[a mean-field microkinetic model on optB88-vdW//rev-vdW-DF2 (worse than guessing on published processes)] thermal ALD, Pt(CH3)2(cod) → O2 → H2, Pt on Pt(111), doses: 10 Pa for 2 s then 100 Pa for 10 s then 100 Pa for 10 s, with 5 s purges, cod: 1,5-cyclooctadiene (remark: this model missed its lab check; the precursor already loosens a ligand as it lands; the model has no sink for the precursor's carbon, so any that stays limits growth; no growth of Pt, with solid C favoured; that may be false, as this functional puts deposition too far uphill): net Pt growth per cycle at 100 °C = 0.00 atoms/nm²